Computed values

When Mo2OsB2 (Pnnm) (DFT-r2SCAN optimised structure, c0 < a0 < b0) is calculated with PBEsol, the ρ₀λ product along a (constant mean free path approximation) is 18.1 ×10⁻¹⁶ Ω m², the ρλ along the b axis at constant λ is 12.6 ×10⁻¹⁶ Ω m², the c-axis ρ₀λ figure of merit in the constant-mean-free-path approximation is 9.64 ×10⁻¹⁶ Ω m² and the ρλ product (constant mean free path, from the direction-averaged conductivity) is 12.6 ×10⁻¹⁶ Ω m².